amorphous SiO2 surface with Si-CH3 species at an areal density of 4.1 nm⁻², C atom (in C2H6Ga; bonded to 3 H and Ga; one of 2 alike) of reacted GaMe3 (split into C2H6Ga (on O) and CH3 (on Si)), coverage 0.69 per nm² by r2SCAN+rVV10 (remark: one small patch, and a learned potential made the glass; other products may be lower) → bond length C-H 1.09 Å, bond length C-Ga 1.94 Å, height above the adsorbate-free surface's top heavy atom 1.6 Å
Ru(0001) slab with an ordered (2×2) overlayer of O adatoms in threefold hcp positions (¼ monolayer), C atom (in C10H9Ru; bonded to H, 2 C and Ru, and to Ru of the surface) of the adsorbed product of the step RuCp2 → C10H9Ru* + H* (RuCp2 dissociates at a C-H bond of a ring), coverage 0.99 per nm² by r2SCAN+rVV10 (remark: the product may have lower forms) → bond length C-H 1.09 Å, shortest bond length C-C 1.43 Å, longest bond length C-C 1.47 Å, bond length C-Ru 2.17 Å, bond length C-Ru (to the surface) 2.49 Å, height above the adsorbate-free surface's top heavy atom 1.3 Å
bare (100)-oriented silicon surface with asymmetric dimers in a primitive (2×2) pattern, C atom (in C4H10N; bonded to 2 H, N and C; one of 2 alike) of reacted SiH3(NEt2) (split into SiH3 (on Si) and C4H10N (on Si)), coverage 0.85 per nm² by r2SCAN+rVV10 (remark: other products may be lower) → bond length C-H 1.10 Å, bond length C-N 1.46 Å, bond length C-C 1.52 Å, height above the adsorbate-free surface's top heavy atom 1.8 Å
bare Mo(110), C atom (bonded to H, 2 C and Ru, and to Mo of the surface; C-C 1.52 to 1.53 Å, C-Ru 2.12 Å, C-surface Mo 2.29 Å; one of 2 alike) of intact adsorbed (benzene)(1,3-cyclohexadiene)ruthenium, coverage 0.89 per nm² by r2SCAN+rVV10 (remark: partly dissociated, with a bond stretched by over 18%) → bond length C-H 1.15 Å, height above the adsorbate-free surface's top heavy atom 2.4 Å
hydroxylated (0001) surface of α-Al2O3 with a bridging OH density of 15.3 nm⁻², C atom (bonded to 3 H and N; one of 4 alike) of intact adsorbed Zr(NEtMe)4, coverage 0.73 per nm² by r2SCAN+rVV10 → bond length C-H 1.10 Å, bond length C-N 1.46 Å, height above the adsorbate-free surface's top heavy atom 2.9 Å
surface-hydroxylated m-HfO2(-111) (2.3 OH_t and 2.3 OH_br per nm²), C atom (in C7H9Ru; bonded to H, 2 C and Ru; one of 4 alike) of the adsorbed product of the step O-H* + Ru(EtCp)2 → O-Ru(EtCp)* + EtCpH, coverage 0.76 per nm² by r2SCAN+rVV10 (remark: the product may have lower forms) → bond length C-H 1.08 Å, shortest bond length C-C 1.42 Å, longest bond length C-C 1.44 Å, bond length C-Ru 2.14 Å, height above the adsorbate-free surface's top heavy atom 1.6 Å